Compound & System & Method & Electron affinity χ [eV] \\
\hline
W$_{2}$Ca$_{3}$N$_{6}$ & (101) surface slab, ≈8-Å-thick layer with the outermost N substituted by As, indices in the ordered crystal's lattice basis & HISS & 4.15 \\